First-principles data

Calculations on the reaction AsHC(CH3)3* → AsH* + H* + CH2C(CH3)2(g) (β-hydride elimination; the group's β H atom goes to a surface Si atom that is two bonds from its site) at the two atoms of one dimer (Si-AsHC(CH3)3 and Si-H) on otherwise bare Si(001)-(2×1) (surface supercell of 2.36 nm²) with transition-state theory on RPBE//r2SCAN+rVV10 (remark: not checked against measurements; a bare dimer is flat rather than buckled in some state) yield a log10 of the rate constant in s⁻¹ at 400 °C of 3.4, a log10 of the rate constant in s⁻¹ at 600 °C of 5.7, a log10 of the rate constant in s⁻¹ at 800 °C of 7.1 and a log10 of the rate constant in s⁻¹ at 1000 °C of 8.1. With r²SCAN, we obtain for a freestanding [100]-oriented nanowire, 0.95 nm in diameter, of titanium disilicide (TiSi$_{2}$) (Fddd) (crystal axes chosen so that a < b < c, 24-atom Ti$_{8}$Si$_{16}$ wire unit cell, at 300 K, axial current, from atomic-sphere projections) (remark: partly reconstructed from the ideal cut; magnetic here, unlike the bulk, perhaps spuriously; functionals differ widely on its moments; its moments gain little, and may vanish with more k-points) a fraction of the ballistic conductance carried by undercoordinated atoms of 91.0 %.